DFT results

Compound & Symmetry & System & Functional & Remark & Result \\
\hline
monoclinic Y$_2$Cu$_3$Ga & Cm, No. 8 & - & HSE06 & doubtful: it includes the strain energy of another functional's geometry & energy of formation -0.40 eV per atom \\
chalcopyrite ZnGeP2 & I-42d & -1.5% biaxial strain in the (001) plane & PBEsol & - & energy relative to the unstrained cell 3.846 meV/atom; mean in-plane stress, positive in tension -2.127 GPa \\